Computed values

When an O atom (bonded to 3 Ga; 2.95 Å from the defect) at an O vacancy holding one H (charge -1; as H on metal; the missing O was bonded to 1 In, 1 Ga and 1 Zn; nearest metals Zn at 2.2 Å, Ga at 2.2 Å, In at 2.5 Å, Ga at 2.8 Å and Zn at 3.1 Å) in amorphous phase of In-Ga-Zn-O with 1:4:1 cation stoichiometry is calculated with r2SCAN meta-GGA (remark: such values missed their lab check; a learned potential made the glass; it may ionize in a larger cell; metals trap two of the electrons, and in HSE06 such forms are almost never as stable as charge +1; the sign means little, as η is near 1), the ¹⁷O quadrupole coupling C_Q (eQV_zz/h) is 3.85 MHz and the electric field gradient asymmetry parameter is 0.91.

When an O atom (bonded to 2 Ga and 1 Zn; 3.84 Å from the defect) at interstitial H (charge -1; as H on metal; nearest metals Zn at 1.6 Å, Zn at 2.0 Å, Zn at 2.4 Å, Ga at 2.5 Å and Ga at 2.9 Å) in amorphous gallium zinc oxide with an atomic Ga:Zn ratio of 1:2 is calculated with r2SCAN meta-GGA (remark: such values missed their lab check; a learned potential made the glass; usually not the lowest form at this charge; includes a lasting rearrangement of the glass), the ¹⁷O quadrupole coupling C_Q (eQV_zz/h) is 5.99 MHz and the electric field gradient asymmetry parameter is 0.84.

We ran HSE06 on r²SCAN geometries on an O atom (bonded to 4 In; 2.94 Å from the defect) (the higher in coupling of 2 such) at an O vacancy holding two H (charge 0; as two H on metals; the missing O was bonded to 4 In; nearest metals In at 2.2 Å, In at 2.2 Å, In at 2.2 Å, In at 2.4 Å and In at 3.7 Å) in amorphous In-Ga oxide (In:Ga = 3:1) (remark: such values missed their lab check; a learned potential made the glass) and found that its ¹⁷O quadrupole coupling C_Q (eQV_zz/h) is 2.09 MHz.

We ran r2SCAN meta-GGA on an O atom (bonded to 1 In and 2 Zn; to 1 In, 1 Ga and 2 Zn without the defect; 3.05 Å from the defect) at interstitial H (charge -1; as a hydroxyl; nearest metals Zn at 2.5 Å, Zn at 2.6 Å, In at 2.8 Å, Ga at 2.9 Å and Zn at 3.1 Å) in amorphous InGaZnO4 of low density (5.24 g/cm³) (remark: such values missed their lab check; a learned potential made the glass; the structure isn't a minimum in HSE06; metals trap two of the electrons, and in HSE06 such forms are almost never as stable as charge +1) and found that its ¹⁷O quadrupole coupling C_Q (eQV_zz/h) is 4.60 MHz and its electric field gradient asymmetry parameter is 0.56.